Calculated properties

Pt(001)/Sr-terminated SrZrO3(010) (orthorhombic perovskite type) | r²SCAN+rVV10 | spacing 2.37 Å
W(110)/HfO2(210) (polar orthorhombic hafnia structure) | r²SCAN+rVV10 | spacing 1.43 Å
Ag(111)/Y2Si2O7(111) (thortveitite type) | r²SCAN+rVV10 | spacing 2.27 Å
Ni(001)/SnO2(100) (rutile type) | r²SCAN+rVV10 | spacing 1.34 Å
Au(001)/ZrO2(210) (polar orthorhombic hafnia structure) | r²SCAN+rVV10 | spacing 2.04 Å
W(110)/AlF3(01−12) (rhombohedral trifluoride type) | r²SCAN+rVV10 | spacing 2.08 Å
Ir(001)/TiO2(101) (anatase structure) | r²SCAN+rVV10 | spacing 1.55 Å
Cu(111)/Sr-terminated SrHfO3(101) (orthorhombic perovskite type) | r²SCAN+rVV10 | spacing 2.43 Å
TiN(001) on SrO(001) (rock salt structure) | r²SCAN+rVV10 | spacing 2.45 Å
Ir(111)/Si-terminated La2SiO5(010) (X1 oxyorthosilicate type) | r²SCAN+rVV10 | spacing 2.08 Å
RuAl(110)/LaScO3(010) (orthorhombic perovskite type) | r²SCAN+rVV10 | spacing 1.52 Å
Rh(001) on HfO2(−111) (baddeleyite structure) | r²SCAN+rVV10 | spacing 1.55 Å
Pt(001)/TiO2(100) (rutile structure) | r²SCAN+rVV10 | spacing 1.53 Å
Ru(0001)/NaF(110) (rock salt type) | r²SCAN+rVV10 | spacing 2.46 Å
Rh(111) on CaCO3(10−14) (calcite structure) | r²SCAN+rVV10 | spacing 2.20 Å
Mo(110)/TiO2(110) (brookite structure) | r²SCAN+rVV10 | spacing 1.88 Å
Ru(0001) on Na2O(111) (antifluorite structure) | r²SCAN+rVV10 | spacing 2.96 Å
Sn(100) on Ga2O3(010) (β-gallia structure) | r²SCAN+rVV10 | spacing 2.11 Å
Ag(111) on In2O3(01−12) (corundum structure) | r²SCAN+rVV10 | spacing 2.21 Å
Cu(001)/HfO2(111) (baddeleyite structure) | r²SCAN+rVV10 | spacing 1.62 Å
Cu(111)/SrHfO3(001) (orthorhombic perovskite type) | r²SCAN+rVV10 | spacing 1.90 Å
Pd(001)/BaF2(111) (fluorite type) | r²SCAN+rVV10 | spacing 2.29 Å
Bi(0001) on Sn-ended CaSnO3(010) (orthorhombic perovskite structure) | r²SCAN+rVV10 | spacing 2.30 Å
Zn(0001)/KBr(001) (rock salt type) | r²SCAN+rVV10 | spacing 3.36 Å